First-principles data

palladium monosilicide in Pnma, no. 62, 0.2 at.% excess Pd by PBEsol + transition-state theory with r2SCAN vibrations (remark: the same calculation in r2SCAN missed its lab check on diffusion in compounds; a lower path may exist) → diffusion activation energy Q of Si along [100] for net transport, not tracer diffusion, at 300 °C 1.39 eV, log10 D_Si (cm²/s) at 100 °C, ∥ a, net transport, not tracer -21.9, log10 D_Si (cm²/s) at 300 °C, ∥ a, net transport, not tracer -15.3, log10 D_Si (cm²/s) at 400 °C, ∥ a, net transport, not tracer -13.5